Calculated properties

[HSE06 on r2SCAN geometries] amorphous form of InGaZnO4, Ga atom (bonded to 5 O; 3.87 Å from the defect) at an O vacancy (charge 0; the missing O was bonded to 1 In, 1 Ga and 1 Zn; nearest metals In at 1.6 Å, Ga at 1.7 Å, Zn at 2.2 Å, Zn at 3.0 Å and Ga at 3.6 Å) (remark: such values missed their lab check; a learned potential made the glass): quadrupole coupling C_Q of ⁷¹Ga = -16.2 MHz